DFT results

Crystal & Symmetry & Case & Theory & Remark & Result \\
\hline
ZrNb$_2$Fe$_9$ & No. 166 & $\mathrm{Fe_{Nb}}^{×}$, supercell of 36 atoms & r2SCAN meta-GGA & - & density of states within about 0.4 eV of the Fermi level 0.691 states/eV per atom; spin polarisation near the Fermi level -12.14 %; net spin moment of the cell 56.33 μB; largest spin moment on one atom 3.036 μB \\
Ru2Pt5AgAl7 & Cm & Ge substituting for Al (site 4 of 7), 1 in 21 & DFT (PBEsol) & doubtful: the cells may differ in a second way, such as a distortion that only some of them made, so their differences needn't come from the stated change & density of states within about 0.4 eV of the Fermi level 0.600 states/eV per atom \\